Compound	Space group	Case	Method	Remark	Result
zinc-blende AlP	F-43m	Re on Al's site	G₀W₀@r2SCAN + r2SCAN relaxation energies	spin-orbit coupling matters here, and is left out; less sure for a partly filled d or f shell; not converged with the cell's size; not checked against measurements	transition level above valence band (+1/0) 1.22 eV
solid Cr(C₄H₆)(CO)₄ (C₄H₆ has SMILES C=CC=C)	-	molecular crystal in the P-1 structure, primitive cell of 2 formula units	rev-vdW-DF2	this method missed its lab check on differences between like compounds	change in zero-point energy on sublimation -3.7 kJ/mol
a Si dangling bond (backed by three Si) near the interface of HfSiO4 on Si(001)	-	0.6 Å into the Si from interface 1, the upper (001) face of Si against HfSiO4, total charge 0, reaction: Si-H → bare Si + H on a nearby anion	HISS + transition-state theory with a kT/h prefactor	one path at one site in one model; the same calculation in HSE06 missed its lab check	log10 of the zero-point-corrected forward rate per second (at 125 °C) -13.3; log10 of the zero-point-corrected forward rate per second (at 400 °C) -2.4
adsorbate-free Ir(111) surface	-	ordered monolayer of the thiol C2H6S (R-SH → RS* + ½ H2, R = ethyl), packing density 3.93 molecules/nm², 1 per supercell	r2SCAN+rVV10 on rev-vdW-DF2 geometries	not checked against measurements; a thicker slab probably binds a little more strongly	reaction energy per molecule (from the uncoated surface and the gas, negative if favourable) -1.97 eV
amorphous Ga-Zn oxide (Ga:Zn = 1:1)	-	O atom (bonded to 3 Ga and 1 Zn; 2.52 Å from the defect) at an O vacancy (charge +2; the missing O was bonded to 2 Ga and 1 Zn; nearest metals Zn at 1.8 Å, Ga at 2.0 Å, Ga at 2.4 Å, Ga at 3.0 Å and Zn at 3.2 Å)	LAK on r2SCAN geometries	such values missed their lab check; a learned potential made the glass	quadrupole coupling C_Q of ¹⁷O 4.07 MHz
monoclinic hafnium(IV) oxide	-	pair made of a La substitutional on Hf and a Sn substitutional on Hf, charge 0, spin 1/2, about C1 symmetry, nucleus: Hf with 7 O at 2.02 to 2.30 Å, 2.16 Å from the atom with the most spin	HSE06 hybrid DFT	-	net spin on the atom (in its Voronoi cell) -0.002 electrons; net d spin on the atom (in its PAW sphere) -0.002 electrons
titanium trialuminide	I4/mmm, no. 139	Cr diffusion by exchange with a vacancy, Cr substituting for Al together with an Al vacancy as the initial state, whose lowest-energy solute-vacancy complex places Cr on an Ti site	PBEsol on r2SCAN geometries	the same calculation in r2SCAN missed its lab check; an upper bound	activation energy of diffusion at a fixed vacancy concentration 0.68 eV
clean GaN(10-10) surface	-	ordered monolayer of the thiol C7H8S (R-SH → RS* + H*, R = benzyl, H* on a surface anion), packing density 3.04 molecules/nm², 1 per supercell	r2SCAN+rVV10 on rev-vdW-DF2 geometries	not checked against measurements	reaction energy per molecule (from the uncoated surface and the gas, negative if favourable) -3.28 eV
disilicon dinitride oxide	-	recoiling Si atom, sinoite structure, c < b < a, PKA with 3 N and 1 O nearest neighbours, 200 atoms at 0 K, launch direction [-0.25 0.69 1] lying 46° from the nearest bond, closest pass 0.5 Å to the O atom 3.3 Å ahead, a single trajectory at a recoil energy of 46.9 eV	r2SCAN molecular dynamics	-	kinetic energy of the struck atom (at 3.77 fs) 40.32 eV; kinetic energy of the struck atom (at 5.06 fs) 37.03 eV; kinetic energy of the struck atom (at 7.79 fs) 31.88 eV; kinetic energy of the struck atom (at 10.75 fs) 25.43 eV; kinetic energy of the struck atom (at 16.8 fs) 8.15 eV; kinetic energy of the struck atom (at 25.04 fs) 5.75 eV
2H-MoS2	P63/mmc	F on S's site next to O on S's site, 2H polytype, at the measured lattice, charge -1, Cs symmetry, local vibrational mode: the highest of 4	DFT (PBEsol)	-	harmonic wavenumber 515 cm-1
the reaction SiH3Cl* → SiH3* + Cl* on Si-terminated tetragonal WSi2(112) precovered with 12.9 O per nm²	-	1.24 nm² cell	harmonic transition-state theory on optB88-vdW//rev-vdW-DF2	the same calculation in rev-vdW-DF2 missed its lab check on clean surfaces' barriers; the surface itself rearranges; may include a further rebuilding of the surface	log10 of the backward rate constant in s⁻¹ (300 °C, per site at unit coverages) -5.3; log10 of the reaction probability per collision from the gas (300 °C, if the layer doesn't block it) -12.8
all-amorphous Al₂O₃-on-InGa₃Zn₂O₈ stack	-	O atom (bonded to 2 Al at 1.73 to 1.75 Å with an angle of 98°; 1.6 Å from the defect's centre; 2.7 Å into the amorphous Al2O3 from the interface) at an O vacancy (charge +2; 1.2 Å into the amorphous Al2O3 from the interface) in a stack	HSE06 ΔSCF	atoms' shifts narrowly missed their lab check; one small model of the interface; includes a wider rearrangement of the stack; atoms move off their sites	core-level O 1s binding-energy shift (relative to the mean line inside the amorphous Al2O3 without the defect) -0.75 eV